First-principles data

HgCd$_{4}$Mg$_{2}$Se$_{7}$ [R3m, rhombohedral], V$_\text{Mg}^{×}$ center (site 2 of 2), 42-atom cell | PBEsol (remark: doubtful: the moment doesn't fit the electron count, so bands are partly filled on this k-mesh) | net spin moment of the cell: 1.492 μB | largest spin moment on one atom: 0.218 μB
1T-tin disulfide, W$_\text{Sn}$ center, 1 in 9 | LDA+SOC | net spin moment of the cell: 0.000 μB | largest spin moment on one atom: 0.001 μB
MnBa$_{2}$S$_{3}$ [Pnma, orthorhombic], V$_\text{Ba}^{×}$ center (10-fold site), 48-atom cell | r²SCAN (remark: not the ground state) | net spin moment of the cell: 38 μB | largest spin moment on one atom: 4.277 μB
La4NS3Cl3 [P63mc], Si substituting for N, 1 in 4 | r²SCAN+D3(BJ)-ATM | net spin moment of the cell: 1 μB | largest spin moment on one atom: 0.379 μB
Zn$_{2}$Hg$_{2}$S$_{3}$Se [Cm, monoclinic], Bi$_\text{Se}$ center, 1 in 4 | optPBE-vdW (remark: doubtful) | net spin moment of the cell: 0.185 μB | largest spin moment on one atom: 0.047 μB
HfPbSc$_{2}$O$_{6}$ [R3, rhombohedral], Cd$_\text{Sc}$ center (site 2 of 2), 1 in 8 | r²SCAN+rVV10 | net spin moment of the cell: 1 μB | largest spin moment on one atom: 0.172 μB
VAg$_{3}$SSe$_{3}$ [R3m, rhombohedral], Cl$_\text{S}$ center, 1 in 4 | r²SCAN+SOC | net spin moment of the cell: 1.006 μB | largest spin moment on one atom: 1.284 μB | largest orbital moment on one atom, in size: 0.017 μB
2H-niobium disulfide [P6$_{3}$/mmc, hexagonal], Gd$_\text{Nb}$ center, 1 in 8 | AM05+U+SOC (remark: doubtful) | net spin moment of the cell: 7.027 μB
W2Ir3Co3 [P-6m2], neutral Ir-on-Co antisite, 24-atom cell | HSE06 (remark: doubtful) | net spin moment of the cell: 11.99 μB
rhombohedral bismuth ferrite [R3c, rhombohedral], Li$_\text{Fe}$ center, 1 in 8 | r²SCAN | net spin moment of the cell: 3 μB | largest spin moment on one atom: 3.876 μB
TiSnO$_{3}$ [P-1, triclinic], Bi$_\text{Sn}$ center, 1 in 6 | N12 | net spin moment of the cell: 1 μB | largest spin moment on one atom: 0.303 μB
rhombohedral barium titanate [R3m, rhombohedral], Cr$_\text{Ti}$ center, 11.1% Cr | r²SCAN | net spin moment of the cell: 2 μB | largest spin moment on one atom: 1.798 μB
Ruddlesden-Popper strontium orthotitanate [I4/mmm, tetragonal], Fe$_\text{Ti}$ center, 1 in 5 | r²SCAN | net spin moment of the cell: 2 μB | largest spin moment on one atom: 1.791 μB
Hg$_{2}$CdSSe$_{2}$ [Cm, monoclinic], As$_\text{S}$ center, 1 in 6 | PBEsol (remark: doubtful) | net spin moment of the cell: 0.420 μB | largest spin moment on one atom: 0.075 μB
SrIn2I4 [C2/m], Te substituting for I (3-fold site), 1 in 20 | rVV10 | net spin moment of the cell: 1 μB | largest spin moment on one atom: 0.281 μB
Cu$_{3}$P$_{2}$O$_{8}$ [R3, rhombohedral], V$_\text{P}^{×}$ center (site 1 of 2), 26-atom cell | r²SCAN+rVV10 (remark: not the ground state) | net spin moment of the cell: 7 μB | largest spin moment on one atom: 0.739 μB